Computed values

Within ωB97M-V//ωB97X-D3(BJ), gaseous InCl2(PH3) (name: dichloro(phosphine)indium) is found to have an In 5s weight in the hole orbital created by vertical ionization of 40 %, a Cl 3p weight in the hole orbital created by vertical ionization of 26 %, an In 5p weight in the hole orbital created by vertical ionization of 21 %, a fraction of the vertically ionized orbital outside the occupied free-atom shells of 6 % and a r_rms of the orbital vacated on vertical ionisation of 2.1 Å.

gaseous In(OAc)2 (name: bis(acetato)indium) was studied in ωB97M-V//ωB97X-D3(BJ), where its In 5s weight in the hole orbital created by vertical ionization equals 43 %, its In 5p weight in the hole orbital created by vertical ionization equals 24 %, its O 2p weight in the hole orbital created by vertical ionization equals 23 %, its fraction of the vertically ionized orbital outside the occupied free-atom shells equals 6 % and its r_rms of the orbital vacated on vertical ionisation equals 1.9 Å.

gaseous InMe(OtBu) (name: (tert-butoxo)(methyl)indium) was studied in ωB97M-V//ωB97X-D3(BJ), where its In 5s weight in the hole orbital created by vertical ionization equals 32 %, its In 5p weight in the hole orbital created by vertical ionization equals 25 %, its C 2p weight in the hole orbital created by vertical ionization equals 19 %, its O 2p weight in the hole orbital created by vertical ionization equals 12 %, its fraction of the vertically ionized orbital outside the occupied free-atom shells equals 7 % and its r_rms of the orbital vacated on vertical ionisation equals 2.1 Å.

gaseous InMe(OEt) (name: ethoxo(methyl)indium) was studied in ωB97M-V//ωB97X-D3(BJ), where its In 5s weight in the hole orbital created by vertical ionization equals 32 %, its In 5p weight in the hole orbital created by vertical ionization equals 26 %, its C 2p weight in the hole orbital created by vertical ionization equals 18 %, its O 2p weight in the hole orbital created by vertical ionization equals 12 %, its fraction of the vertically ionized orbital outside the occupied free-atom shells equals 7 % and its r_rms of the orbital vacated on vertical ionisation equals 2.0 Å.